Simulation summary

Q: What does harmonic transition-state theory on RPBE//rev-vdW-DF2 give for Ir(CH₂CHCH₂)(CO)₃* → Ir(CO)₃* + CH₂CHCH₂* on NH-precovered Ir(111) (5.6 NH/nm²) (slab cell with a surface area of 1.61 nm²) (remark: the layer has a lower arrangement that the search missed; the barrier may be far too high, as the path may not begin at the reactant's lowest pose; the layer rearranges into a higher form than its reference, and a lower one may exist; the search may have missed a lower arrangement of the layer; the barrier may be far too high, as the top wasn't joined to the reactant; no saddle, as the path falls straight to the products; may be too fast, as any rise to the separated fragments isn't counted)?
A: The base-10 logarithm of the reaction probability per incident gas molecule at 300 °C, if not blocked by the layer is -13.3.

Task: estimate the harmonic transition-state theory on rev-vdW-DF2 result for the reaction Ru(CH2CHCHCH2)(PhEt)* → Ru(CH2CHCHCH2)* + PhEt* on Ru(0001) precovered with 7.5 NH per nm² (1.59 nm² cell, PhEt: ethylbenzene) (remark: this method missed its lab check on clean surfaces' barriers; the layer has a lower arrangement that the search missed; the saddle has no imaginary mode on a rigid slab; may be too fast, as any rise to the separated fragments isn't counted).
Answer: base-10 logarithm of the reaction probability per incident gas molecule at 300 °C, if not blocked by the layer 0.0